First-principles data

formula, system, theory, remark, result
F at an interstitial site in amorphous Ga-Zn oxide (Ga:Zn = 1:2 at. ratio), "at a site where it rests at charge -1 as a fluoride ion, with F bonded to Zn at 2.04 Å, Zn at 2.11 Å, Zn at 2.15 Å, Fermi level at the conduction band minimum, against ½F2", DD-PBE0, a learned potential made the glass; not checked against measurements; one site in one model, formation energy in charge state -1 -4.14 eV
Si vacancy near the interface of pseudomorphic Si0.75Ge0.25 on Si(001), "4.8 Å into the Si from interface 1, at a site bonded to 4 Si, Fermi level at the VBM of Si0.75Ge0.25, against Si", r2SCAN, one site in one model; not checked against measurements, defect formation energy in charge state +2 4.42 eV; defect formation energy in charge state +1 4.16 eV; defect formation energy in charge state 0 3.99 eV; defect formation energy in charge state -1 4.27 eV; defect formation energy in charge state -2 4.67 eV
CH3CH2CHC adsorbed on C54-TiSi2(111) with Si termination, -, r²SCAN+rVV10//rev-vdW-DF2, the same calculation in rev-vdW-DF2 missed its lab check, formation energy referenced to gas-phase CH4 and H2 3.79 eV
CH3CCHC(CH3)O on Al/Sc-terminated Al3Sc(111), -, r²SCAN+rVV10//rev-vdW-DF2, the same calculation in rev-vdW-DF2 missed its lab check, "E_form (ref. CH4(g), H2O(g), H2(g)) 3.96 eV"
CHNH2 on Al-terminated Al3Ti(110), -, r²SCAN+rVV10//rev-vdW-DF2, the same calculation in rev-vdW-DF2 missed its lab check, "E_form (ref. CH4(g), NH3(g), H2(g)) 1.54 eV"
Mo(N(CH3)2) adsorbed on Si-terminated hexagonal MoSi2(10-11), -, RPBE//rev-vdW-DF2, the same calculation in rev-vdW-DF2 missed its lab check, "formation energy (reference phases: Mo(s), CH4(g), NH3(g), H2(g)) 2.12 eV"
PF2O on Ir(111), -, rev-vdW-DF2, this method missed its lab check, "formation energy with H2O(g), PH3(g), HF(g) and H2(g) as reference species -3.02 eV"
Al(C2H5)(CH3O) adsorbed on Al-terminated Al3Ta(110), -, rev-vdW-DF2, this method missed its lab check, "formation energy (reference phases: Al(s), CH4(g), H2O(g), H2(g)) 0.28 eV"
an O vacancy near the interface of amorphous SiO2 on amorphous InGaZnO4 (model 2), "3.0 Å into the amorphous SiO2 from interface 2, at a site bonded to 2 Si, Fermi level at the VBM of amorphous InGaZnO4, against O2 molecules", HISS, one site in one model; a nearby site is lower; a lower state of another sort isn't counted; not checked against measurements, defect formation energy in charge state 0 5.69 eV
SiH2Cl adsorbed on Rh(211), -, r²SCAN+rVV10//rev-vdW-DF2, "the same calculation in rev-vdW-DF2 missed its lab check; a bond is so stretched that an adsorbate may be little more than its pieces; some starts fell apart, so it may be short-lived; the slab's lower magnetic state isn't used", "E_form (ref. SiH4(g), HCl(g), H2(g)) -3.46 eV"
Ru(cyclo[CCHCHCHCH])Cp adsorbed on Ru(10-15), -, r²SCAN+rVV10//rev-vdW-DF2, the same calculation in rev-vdW-DF2 missed its lab check, "E_form (ref. Ru(s), CH4(g), H2(g)) 9.08 eV"
CH3N on Mo(321), -, RPBE//rev-vdW-DF2, the same calculation in rev-vdW-DF2 missed its lab check, "E_form (ref. CH4(g), NH3(g), H2(g)) 0.20 eV"
CH3CH(CH3)NC(CH2)NC(CH3)CH3 on Ni/Si-terminated NiSi(111), -, r²SCAN+rVV10//rev-vdW-DF2, the same calculation in rev-vdW-DF2 missed its lab check, "E_form (ref. CH4(g), NH3(g), H2(g)) 6.59 eV"
substitutional F at the O site in amorphous InGaZnO4 quenched at 3 K/ps, "at an O site originally bonded to Ga at 1.82 Å, Zn at 1.91 Å, In at 2.07 Å, Fermi level at the conduction band minimum, against ½F2 and ½O2", HSE06, a learned potential made the glass; not checked against measurements; one site in one model, formation energy in charge state +1 -0.15 eV
F on O's site in amorphous In-Zn oxide (In:Zn = 2:1), "at an O site originally bonded to In at 2.13 Å, In at 2.17 Å, In at 2.18 Å, In at 2.24 Å, Fermi level at the conduction band minimum, against ½F2 and ½O2", HSE06, a learned potential made the glass; not checked against measurements; one site in one model, formation energy in charge state +1 -1.61 eV
CH2* on Si-terminated PtSi(011) (setting with b < a < c), -, r²SCAN+rVV10//rev-vdW-DF2, the same calculation in rev-vdW-DF2 missed its lab check, formation energy referenced to gas-phase CH4 and H2 0.92 eV
SiH2 on W(110), -, RPBE//rev-vdW-DF2, the same calculation in rev-vdW-DF2 missed its lab check, formation energy referenced to gas-phase SiH4 and H2 -1.59 eV
interstitial N2 molecule in a-GaZnO with Ga:Zn = 5:1, "at a site beside a void where it rests at charge 0 as an N2 molecule, with N bonded to no metal, and N bonded to no metal, Fermi level at the conduction band minimum, against N2 gas", DD-PBE0, a learned potential made the glass; not checked against measurements; without dispersion; one site in one model, formation energy in charge state 0 1.48 eV
missing O atom near the interface of amorphous Al2O3 with amorphous InGa3Zn2O8, "1.9 Å into the amorphous Al2O3 from interface 2, at a site bonded to 2 Al, Fermi level at the VBM of amorphous InGa3Zn2O8, against O2 molecules", HISS, one site in one model; not converged with the cell's size; a lower structure may be missing; not checked against measurements, defect formation energy in charge state +2 -2.98 eV
an O vacancy holding one H in amorphous In-Sn-Zn oxide (In:Sn:Zn = 3:1:2), "mean over sites, Fermi level at the conduction band minimum, against ½O2 and ½H2", HSE06, "a learned potential made the glass; not checked against measurements; some of its traps are shallow in r2SCAN, and may ionise in a larger cell", formation energy in charge state -1 4.61 eV
an O vacancy in amorphous In-Zn oxide (In:Zn = 1:2), "mean over sites, Fermi level at the conduction band minimum, against ½O2", HSE06 (relaxed in HSE06), a learned potential made the glass; not checked against measurements, formation energy in charge state +2 2.72 eV
"cyclo[C(CH2CH3)CH2CH2CH2CH2](ads) on CoSi2(111), Si-terminated", -, RPBE//rev-vdW-DF2, the same calculation in rev-vdW-DF2 missed its lab check, formation energy referenced to gas-phase CH4 and H2 6.71 eV
"O vacancy with two H inside, in amorphous InGaZnO (cation ratio In:Ga:Zn = 1:2:1)", "mean over sites, Fermi level at the conduction band minimum, against ½O2 and ½H2", r2SCAN, a learned potential made the glass; not checked against measurements, formation energy in charge state +2 2.45 eV; formation energy in charge state 0 3.85 eV
interstitial O in amorphous In-Ga-Zn oxide (In:Ga:Zn = 1:3:2), "at a site where it rests at charge 0 as a peroxide ion, with O bonded to Zn at 1.98 Å, Zn at 2.07 Å, and O bonded to Ga at 1.85 Å, Ga at 2.13 Å, Fermi level at the conduction band minimum, against ½O2", HISS, "a learned potential made the glass; not checked against measurements, and a related check on crystals missed; a single hole may be bound too weakly; one site in one model; includes a lasting rearrangement of the glass", formation energy in charge state -1 -0.33 eV
SiFI2 on Si-terminated NiSi2(111), -, rev-vdW-DF2, this method missed its lab check, "formation energy with HF(g), SiH4(g), HI(g) and H2(g) as reference species -3.61 eV"
H_i near the a-Al2O3/a-In3GaZn2O8 interface, "5.3 Å into the amorphous In3GaZn2O8 from interface 1, bonded to 1 O at charge +1, bonded to 1 In + 1 Zn at charge -1, Fermi level at the VBM of amorphous In3GaZn2O8, against H2 molecules", HSE06, one site in one model; not checked against measurements, defect formation energy in charge state +1 -3.56 eV; defect formation energy in charge state -1 3.46 eV
Me-amd adsorbed on Cu(111), "Me-amd: N,N'-dimethylacetamidinate", RPBE//rev-vdW-DF2, the same calculation in rev-vdW-DF2 missed its lab check, "E_form (ref. CH4(g), NH3(g), H2(g)) 5.76 eV"
vacant O site in amorphous In–Ga–Zn oxide (In:Ga:Zn = 10:1:1), "mean over 5 sites with 3 In around the O site, Fermi level at the conduction band minimum, against ½O2", HSE06, a learned potential made the glass; not checked against measurements, formation energy in charge state +2 2.50 eV
F on O's site in amorphous In-Ga-Zn oxide (In:Ga:Zn = 1:1:4), "at an O site originally bonded to Ga at 1.82 Å, Zn at 1.89 Å, Zn at 1.92 Å, Fermi level at the conduction band minimum, against ½F2 and ½O2", HISS, a learned potential made the glass; not checked against measurements; one site in one model, formation energy in charge state +1 -0.19 eV; formation energy in charge state -1 1.79 eV
a vacancy of W in amorphous W2N, mean over sites, r2SCAN, not checked against measurements; a learned potential made the glass; sites were chosen for an easy hop of the host's atom, defect formation energy with the W chemical potential taken from bulk W 0.77 eV
CHCC on Ni(111), -, r²SCAN+rVV10//rev-vdW-DF2, the same calculation in rev-vdW-DF2 missed its lab check, formation energy referenced to gas-phase CH4 and H2 4.86 eV
AlH[CH3C(NCH3)2] adsorbed on Al/Co-terminated CoAl(110), "Me-amd: N,N'-dimethylacetamidinate", rev-vdW-DF2, this method missed its lab check, "formation energy (reference phases: Al(s), CH4(g), NH3(g), H2(g)) 1.02 eV"